Computed values

formula	space group	method	result
KCeI4	C2/m, monoclinic	r²SCAN+rVV10	calculated energy band gap of an isolated layer 1.09 eV; calculated minimum direct band gap of the monolayer 1.09 eV; calculated E_g (monolayer, with SOC) 1.04 eV
CoW2Cl10	Cc, monoclinic	HSE06	calculated energy band gap of an isolated layer 0.58 eV
V2Te3	C2/m, monoclinic	HSE06	calculated energy band gap of an isolated layer 0.00 eV